With rev-vdW-DF2, we obtain for the reaction Ru(Me-amd)2(CO)2* + O* → Ru(Me-amd)(CO)2* + CH3NC(CH3)(O)NCH3* on Ru(10-11) (Me-amd: N,N'-dimethylacetamidinate) (remark: this method missed its lab check; the saddle is only one stage's, and another may be higher; DFT didn't follow the whole path) an activation energy relative to the separately adsorbed reactants of 1.82 eV.
Calculations on CH* + O* → OH* + C* on the Mo(321) surface with RPBE//rev-vdW-DF2 yield an activation energy relative to the separately adsorbed reactants of 1.21 eV.